Formula; Symmetry; Case; Functional; Result
tetragonal P2SeS4; I-4; -; r2SCAN meta-GGA; net magnetization 0.0 μB per atom
tetragonal Lu2SnO4; I4/m; -; r2SCAN+rVV10; atomic volume 17 A^3/atom
monoclinic CuRh(SO4)2; C2/m; (112) surface plane; r2SCAN meta-GGA; γ_surf 0.4 J/m^2
orthorhombic NaScGeS4; Pnma; anion: S; r2SCAN+rVV10; ΔE_hydrolysis (to H2S) -0.57 eV per H₂O